r²SCAN+rVV10 run on one Ag atom on free-standing graphene with a single C vacancy, at 4% biaxial tension, at the transition state for passing through finished: atom-to-midplane distance of the sheet = 0.00 Å, atoms-in-molecules (AIM) charge on Ag = 0.56 e, atomic moment of silver by Hirshfeld analysis = 0.10 Bohr magnetons, total spin magnetic moment = 1 Bohr magnetons, shortest silver–carbon distance = 1.87 Å, energy penalty for distorting the sheet = 1.61 eV
r²SCAN+rVV10 run on one Hf atom on suspended graphene containing a single C vacancy, relaxed adsorption geometry (remark: this method missed its lab check) finished: atom-to-midplane distance of the sheet = 1.52 Å
r²SCAN+rVV10 run on one Sb atom on free-standing single-layer h-BN from which one hexagonal ring of six atoms is removed, relaxed adsorption geometry (remark: this method missed its lab check) finished: atom-to-midplane distance of the sheet = 0.00 Å
r²SCAN+rVV10 run on Pb single atom on defective free-standing 1H-WS2 monolayer with one missing W atom, relaxed adsorption geometry (remark: this method missed its lab check) finished: atom-to-midplane distance of the sheet = 3.04 Å
r²SCAN+rVV10 run on single Ca atom on freestanding monolayer h-BN with one B vacancy, transition state for permeation through the layer finished: atom-to-midplane distance of the sheet = 0.08 Å, atoms-in-molecules (AIM) charge on Ca = 1.45 e, atomic moment of calcium by Hirshfeld analysis = 0.07 Bohr magnetons, total spin magnetic moment = 1 Bohr magnetons, shortest calcium–nitrogen distance = 2.05 Å, shortest calcium–boron distance = 2.55 Å
r²SCAN+rVV10 run on single Ti atom on free-standing graphene with a six-atom vacancy (one ring removed) whose 6 edge atoms are each terminated by one F, transition state for permeation through the layer finished: atom-to-midplane distance of the sheet = 1.76 Å, atoms-in-molecules (AIM) charge on Ti = 1.33 e, atomic moment of titanium by Hirshfeld analysis = 1.46 Bohr magnetons, total spin magnetic moment = 2 Bohr magnetons, shortest titanium–fluorine distance = 1.98 Å, shortest titanium–carbon distance = 1.98 Å
rev-vdW-DF2 run on Ca single atom + V_S(top) + V_S(bottom), same column, in free-standing 1H-NbS2 monolayer, transition state for permeation through the layer finished: atom-to-midplane distance of the sheet = 1.10 Å, atoms-in-molecules (AIM) charge on Ca = 1.42 e, atomic moment of calcium by Hirshfeld analysis = 0.00 Bohr magnetons, total spin magnetic moment = 0 Bohr magnetons, shortest calcium–sulfur distance = 2.61 Å, shortest calcium–niobium distance = 3.18 Å
r²SCAN+rVV10 run on single Pt atom on freestanding 1H-WSe2 monolayer with two adjacent Se column vacancies (four Se atoms missing), relaxed adsorption geometry (remark: this method missed its lab check) finished: atom-to-midplane distance of the sheet = 1.91 Å
r²SCAN+rVV10 run on one Fe atom on free-standing monolayer 1H-MoSe2 with two neighbouring empty Se columns, at the transition state for passing through finished: atom-to-midplane distance of the sheet = 0.99 Å, atoms-in-molecules (AIM) charge on Fe = 0.41 e, atomic moment of iron by Hirshfeld analysis = 2.91 Bohr magnetons, total spin magnetic moment = 2 Bohr magnetons, shortest iron–molybdenum distance = 2.34 Å, shortest iron–selenium distance = 2.48 Å
rev-vdW-DF2 run on one Re atom on defect-free freestanding single-layer 1H-NbS2, transition state for permeation through the layer finished: atom-to-midplane distance of the sheet = 0.10 Å, atoms-in-molecules (AIM) charge on Re = 0.67 e, atomic moment of rhenium by Hirshfeld analysis = 0.00 Bohr magnetons, total spin magnetic moment = 0 Bohr magnetons, shortest rhenium–sulfur distance = 2.37 Å, shortest rhenium–niobium distance = 2.52 Å
r²SCAN+rVV10 run on single Re adatom on suspended graphene containing a H-passivated divacancy, one H on each of its 4 edge atoms, relaxed adsorption geometry (remark: this method missed its lab check) finished: atom-to-midplane distance of the sheet = 1.59 Å
r²SCAN+rVV10 run on one calcium atom on an unsupported, defect-free monolayer of 1T-HfSe2, relaxed adsorption geometry (remark: this method missed its lab check) finished: atom-to-midplane distance of the sheet = 3.10 Å
r²SCAN+rVV10 run on one bismuth atom on an unsupported, defect-free monolayer of 1T-ZrS2, transition state for permeation through the layer finished: atom-to-midplane distance of the sheet = 1.01 Å, atoms-in-molecules (AIM) charge on Bi = 0.51 e, shortest bismuth–sulfur distance = 2.63 Å, shortest bismuth–zirconium distance = 2.90 Å, energy penalty for distorting the sheet = 4.60 eV
r²SCAN+rVV10 run on isolated Ag atom on free-standing monolayer 1H-MoS2 stretched biaxially by 2%, with two closest-spaced S vacancies on opposite faces, relaxed adsorption geometry (remark: this method missed its lab check) finished: atom-to-midplane distance of the sheet = 2.17 Å
r²SCAN+rVV10 run on Rh on free-standing pristine 1L h-BN under +2% biaxial strain (tensile), relaxed adsorption geometry (remark: this method missed its lab check) finished: atom-to-midplane distance of the sheet = 1.93 Å
r²SCAN+rVV10 run on Al single atom + V_S(top) + V_S(bottom), same column, in free-standing 1H-WS2 monolayer, transition state for permeation through the layer finished: atom-to-midplane distance of the sheet = 0.00 Å, atoms-in-molecules (AIM) charge on Al = 1.65 e, atomic moment of aluminum by Hirshfeld analysis = 0.09 Bohr magnetons, total spin magnetic moment = 1 Bohr magnetons, shortest aluminum–tungsten distance = 2.40 Å, energy penalty for distorting the sheet = 5.50 eV
r²SCAN+rVV10 run on single Ti atom on freestanding monolayer 1H-WS2 with one W and its six coordinating S atoms removed, transition state for permeation through the layer finished: atom-to-midplane distance of the sheet = 0.48 Å, atoms-in-molecules (AIM) charge on Ti = 1.26 e, atomic moment of titanium by Hirshfeld analysis = 0.50 Bohr magnetons, total spin magnetic moment = 0 Bohr magnetons, shortest titanium–tungsten distance = 2.91 Å, energy penalty for distorting the sheet = 1.00 eV
r²SCAN+rVV10 run on isolated W atom on substrate-free 1T-PtS2 single layer with a cross-layer S vacancy pair on nearest-neighbour top and bottom sites, transition state for permeation through the layer finished: atom-to-midplane distance of the sheet = 0.32 Å, atoms-in-molecules (AIM) charge on W = 1.55 e, atomic moment of tungsten by Hirshfeld analysis = 0.00 Bohr magnetons, total spin magnetic moment = 0 Bohr magnetons, shortest tungsten–platinum distance = 2.33 Å, shortest tungsten–sulfur distance = 2.37 Å
r²SCAN+rVV10 run on Au single atom + V_S(top) + V_S(bottom), same column, in free-standing 1H-MoS2 monolayer, transition state for permeation through the layer finished: atom-to-midplane distance of the sheet = 0.00 Å, atoms-in-molecules (AIM) charge on Au = -0.58 e, atomic moment of gold by Hirshfeld analysis = 0.12 Bohr magnetons, total spin magnetic moment = 1 Bohr magnetons, shortest gold–molybdenum distance = 2.45 Å, energy penalty for distorting the sheet = 4.82 eV
r²SCAN+rVV10 run on single He atom on a pristine freestanding hexagonal SiO2 bilayer, in its well within the opening finished: distance to the membrane center plane = 0.01 Å, partial charge on He (Bader) = -0.01 e, minimum He(guest)–O(sheet) distance = 3.04 Å, minimum He(guest)–Si(sheet) distance = 3.43 Å, aperture expansion (mean in-plane nearest-neighbor displacement away from the guest) = 0.00 Å, maximum atomic displacement Δr_max within the membrane = 0.04 Å
r²SCAN+rVV10 run on one Ne atom on free-standing graphene with a six-atom hole (one ring) whose 6 rim atoms each carry one H, in its physisorption well finished: distance to the membrane center plane = 2.02 Å, lateral distance from the defect center = 0.01 Å, partial charge on Ne (Bader) = -0.01 e, minimum Ne(guest)–H(sheet) distance = 2.72 Å, maximum atomic displacement Δr_max within the membrane = 0.02 Å, net magnetic moment = 0.00 Bohr magnetons
r²SCAN+rVV10 run on single Ru atom on free-standing graphene with a divacancy, 4 rim atoms replaced by N and O in turn, relaxed adsorption geometry (remark: this method missed its lab check) finished: atom-to-midplane distance of the sheet = 0.30 Å
r²SCAN+rVV10 run on one Co adatom on Stone-Wales-defective free-standing graphene, transition state for permeation through the layer finished: atom-to-midplane distance of the sheet = 0.93 Å, atoms-in-molecules (AIM) charge on Co = 0.72 e, atomic moment of cobalt by Hirshfeld analysis = 0.05 Bohr magnetons, total spin magnetic moment = 1 Bohr magnetons, shortest cobalt–carbon distance = 1.80 Å, energy penalty for distorting the sheet = 6.69 eV
r²SCAN+rVV10 run on one Li atom on free-standing pristine monolayer 1H-MoS2, at 4% biaxial tension, transition state for permeation through the layer finished: atom-to-midplane distance of the sheet = 0.25 Å, atoms-in-molecules (AIM) charge on Li = 0.81 e, atomic moment of lithium by Hirshfeld analysis = 0.07 Bohr magnetons, total spin magnetic moment = 3 Bohr magnetons, shortest lithium–molybdenum distance = 2.26 Å, shortest lithium–sulfur distance = 2.29 Å